Computed values

Task: estimate the LDA on r2SCAN+rVV10 geometries result for a free-standing (101) film of 6 cation layers cut from anatase (I41/amd) TiO2 (2×1 cell, bare, doped with 1 Zn for Ti and 1 O vacancy per 39 Å² cell, dopants in the outermost cation layer) (remark: the same calculation in r2SCAN+rVV10 missed its lab check).
Answer: segregation energy relative to the film centre, negative if favourable -1.168 eV per Zn